Calculated properties

formula & space group & case & functional & remark & substitution energy [eV] \\
\hline
TaTiC$_2$ & P4/mmm & niobium on the tantalum site (Nb$_\text{Ta}$), 1 in 8 & r²SCAN & - & 0.18 \\
ordered Ge$_{1.5}$Si$_{1.5}$N$_4$ & R3 & carbon on the nitrogen site (C$_\text{N}$) (next to 3 Si), 1 in 16 & PW91 & doubtful: it includes the strain energy of another functional's geometry & 2.83 \\